r2SCAN predicts that the Ti-vacancy pair (Ti_Zr–V_O) in monoclinic ZrO2 (P2_1/c, No. 14) (net charge +2, at the O lattice position having 3 Zr atoms 2.05 to 2.16 Å away) (remark: such values missed their lab check) has an initial-state O 1s BE shift vs. pristine bulk (one atom, 1.9 Å from defect center) of 0.69 eV, an initial-state O 1s BE shift vs. pristine bulk (one atom, 2.0 Å from defect center) of 0.76 eV, an initial-state O 1s BE shift vs. pristine bulk (one atom, 2.2 Å from defect center) of 0.52 eV, an initial-state O 1s BE shift vs. pristine bulk (one atom, 2.4 Å from defect center) of 0.25 eV, an initial-state ΔE_B(O 1s), defective minus perfect crystal, for a single atom 2.9 Å from the defect centre (lower signed value of 2 site types there) of 0.51 eV and an initial-state O 1s core-level binding energy shift relative to the pristine crystal for an atom 2.9 Å from the defect center (higher value of 2 inequivalent site types at that distance) of 0.78 eV. r2SCAN gives the Al-O pair (Al_Y–O_i) in C-type Y2O3 (net charge +2, at the Y lattice position having 6 O atoms 2.25 to 2.33 Å away) (remark: such values missed their lab check) an initial-state O 1s BE shift vs. pristine bulk (one atom, 1.0 Å from defect center) of 6.76 eV, an O 1s ΔBE (initial state, defective minus perfect crystal, 2-atom average at 2.0 Å from the defect center) of 3.68 eV, an initial-state O 1s BE shift vs. pristine bulk (one atom, 2.1 Å from defect center) of 0.43 eV, an initial-state ΔE_B(O 1s), defective minus perfect crystal, for a single atom 2.3 Å from the defect centre (lower signed value of 2 site types there) of 0.52 eV, an initial-state ΔE_B(O 1s) w.r.t. perfect crystal (avg. of 2 atoms at r = 2.3 Å from defect center, higher-valued of 2 site types at this r) of 0.91 eV and an initial-state O 1s BE shift vs. pristine bulk (one atom, 4.2 Å from defect center) of 0.49 eV. r2SCAN predicts that the In-Cu pair (In_Hf–Cu_i) in m-HfO2 (defect charge of +2) (remark: such values missed their lab check) has an initial-state O 1s BE shift vs. pristine bulk (one atom, 3.1 Å from defect center) of 0.41 eV, an initial-state O 1s BE shift vs. pristine bulk (one atom, 3.3 Å from defect center) of 0.26 eV, an initial-state O 1s BE shift vs. pristine bulk (one atom, 3.6 Å from defect center) of 0.49 eV, an initial-state O 1s BE shift vs. pristine bulk (one atom, 4.1 Å from defect center) of 0.53 eV, an initial-state O 1s BE shift vs. pristine bulk (one atom, 5.4 Å from defect center) of 0.62 eV and an initial-state O 1s BE shift vs. pristine bulk (one atom, 5.7 Å from defect center) of 0.59 eV. r2SCAN gives the Hf-vacancy pair (Hf_La–V_La) in hexagonal La2O3 (net charge 0, at the O lattice position having 4 La atoms 2.37 to 2.45 Å away) (remark: such values missed their lab check) an O 1s ΔBE (initial state, defective minus perfect crystal, 2-atom average at 3.5 Å from the defect center) of 0.11 eV, an initial-state ΔE_B(O 1s), defective minus perfect crystal, for a single atom 3.9 Å from the defect centre (lower signed value of 2 site types there) of -0.34 eV, an initial-state O 1s core-level binding energy shift relative to the pristine crystal for an atom 3.9 Å from the defect center (higher value of 2 inequivalent site types at that distance) of 0.52 eV, an initial-state O 1s BE shift vs. pristine bulk (one atom, 4.1 Å from defect center) of -0.28 eV, an initial-state O 1s BE shift vs. pristine bulk (one atom, 4.5 Å from defect center) of -0.39 eV and an initial-state O 1s BE shift vs. pristine bulk (one atom, 5.2 Å from defect center) of -0.25 eV.